| Formula | Symmetry | Case | Theory | Remark | Result |
|---|---|---|---|---|---|
| diamond-cubic Ge | Fd-3m | Pd migration by the interstitial mechanism, path: the lowest for long-range travel, charge 0 | DFT (PBEsol) | the same calculation in r2SCAN missed its lab check | lowest principal component of the activation elastic dipole tensor, transition state minus the orientation average of the ground state (positive if the crystal expands) -1.8 eV; second-largest eigenvalue of the migration dipole tensor P$_{sad}$ − ⟨P$_{gs}$⟩, ground state averaged over its orientations, positive sign for dilation -0.9 eV; highest principal value of the activation elastic dipole tensor (saddle point minus orientation-averaged ground state, positive for expansion) -0.2 eV |
| aluminium nitride | - | Si$_\text{Al}$-Va$_\text{Al}$ pair, charge -2, atom: N with 3 Al at 1.78 to 1.80 Å, 2.1 Å from the defect | HSE06 ΔSCF on r2SCAN geometries | such values missed their lab check | N 1s binding energy shift with respect to the pristine bulk -2.67 eV |
| dried amorphous SiO2, with strained, exposed Si and 1.4 free OH per nm² | - | reaction PH2(tBu) → PH2* + tBu* (opening one of the surface's Si-O bonds; PH2(tBu) = (tert-butyl)phosphine), 1.45 nm² cell, gas at 10 Pa | transition-state theory on r2SCAN+rVV10 | this method missed its lab check on sticking probabilities; one patch of a glass that a learned potential made; the product can fall back, so it assumes a further step that takes 1 s; the slab has a lower form; with estimated vibrations | log10 of the site-normalized net reaction rate in s⁻¹ at 150 °C, with competing channels neglected -9.5; log10 of the site-normalized net reaction rate in s⁻¹ at 250 °C, with competing channels neglected -7.4; log10 of the site-normalized net reaction rate in s⁻¹ at 350 °C, with competing channels neglected -7.9; log10 of the site-normalized net reaction rate in s⁻¹ at 450 °C, with competing channels neglected -8.6 |
| model 3 of SiO$_2$ on polar 4H-SiC surfaces | - | Si atom (bonded to 3 C at 2.00 to 2.02 Å; 0.0 Å from the defect's centre; 0.4 Å into the 4H-SiC from the interface at the Si face (0001) of 4H-SiC) at a Si dangling bond (backed by three C) (charge -1; 0.4 Å into the 4H-SiC from the interface at the Si face (0001) of 4H-SiC) in a stack | HSE06 hybrid DFT | one small model of the interface | silicon partial atomic charge (IAO scheme, ground state) 0.25 e |
| β-Si3N4(0001) with 6.0 NH2 and 6.0 NH per nm² | - | intact adsorbed BMe3, coverage 0.67 per nm² | r2SCAN on r2SCAN+rVV10 geometries | - | adsorbate-induced VL shift vs. the surface before adsorption 0.89 eV |
| the gas-phase reaction Zr(OMe)4 → Zr(OMe)3 + OMe | - | - | CCSD(T)//PBE0-D3(BJ) | not checked against measurements | bond dissociation enthalpy, ΔH_298 472.2 kJ mol⁻¹ |
| Ga-doped, O-deficient tetragonal ZrO$_2$ (P42/nmc) with Ga on 6.25% of cation sites and compensating vacancies on 1.56% of O sites | - | on a (111) polar-phase template at -1% epitaxial strain, in its own energetically favored orientation, one Zr$_{30}$Ga$_2$O$_{63}$ quasirandom configuration | r2SCAN+rVV10 | - | theoretical density 6.041 g/cm3; effective polar phonon frequency ω$_{eff}$ 218 cm^-1 |
| gas-phase dissociation MgCl(NEt2)⁻ → Mg(NEt2)⁻ + Cl | - | - | ωB97M-V//ωB97X-D3(BJ) | not checked against measurements | ΔE of dissociation at 0 K 4.34 eV |
| a-InGaZnO (In:Ga:Zn = 2:1:1) | - | In atom (bonded to 6 O; 3.58 Å from the defect) at an O vacancy (charge +2; the missing O was bonded to 1 In and 2 Ga; nearest metals In at 2.1 Å, Ga at 2.6 Å, Ga at 2.7 Å, Zn at 3.2 Å and In at 3.3 Å) | r2SCAN meta-GGA | not checked against measurements; a learned potential made the glass; without the cell's charged background, about 0.2 eV higher per unit of positive charge; with the core hole its sign may differ | initial-state In 1s core-level shift (CLS) from the mean In binding energy in the defect-free film -0.47 eV; In 1s binding energy shift without final-state effects, relative to the same atom in the absence of the defect -0.36 eV |
| Σ43 (761)[-111] symmetric tilt grain boundary in bcc Mo | - | - | r2SCAN + Landauer transport | this method missed its lab check | Sharvin-corrected specific resistance 0.622 fΩ m²; mean electron reflection probability 42.1 %; Landauer conductance per unit area 0.6768 ×10¹⁵ S/m² |
| proton bound to O at the 180° domain wall on (100) in tetragonal PbTiO3 | - | pseudomorphic to SrTiO$_3$, q = +1, defect coordinates (0, 0.5, 0.5) referred to the non-polar parent structure, defect coverage of one per 65 Å² of wall | HSE06 on r2SCAN+rVV10 geometries | not checked against measurements; uncorrected for its images' field, which can attract the wall | E$_{bind}$ (defect–wall, positive when attractive) 0.221 eV; absolute domain-to-domain energy difference of the defect 0.007 eV |
| a-InGaZnO (In:Ga:Zn = 1:3:2) | - | Zn atom (neighbours O at 1.89, 2.03, 2.05 and 2.08 Å; nearest metal Ga at 3.01 Å; 4.73 Å from the defect) at an O vacancy (charge +1; the missing O was bonded to 3 Ga; nearest metals Ga at 1.7 Å, Ga at 1.7 Å, Zn at 3.1 Å, Ga at 3.3 Å and Zn at 3.3 Å) | r2SCAN meta-GGA | a learned potential made the glass; this form is never the stable one in HSE06 | s-like net spin within the atom's PAW radius 0.003 electrons; p spin population ρ$_p$ inside the atom's PAW sphere 0.002 electrons; d-orbital spin population in the atom's PAW sphere 0.001 electrons |